Formula & Symmetry & Functional & Result \\
\hline
magnesium cyanamide & #62 & r2SCAN & D$_{calc}$ 2.53 g/cm^3; decomposition energy (negative if stable) 30 meV atom⁻¹; atomization energy per atom 5.45 eV/atom \\
LaRhZn & #62 & r2SCAN & bulk modulus B 89 GPa \\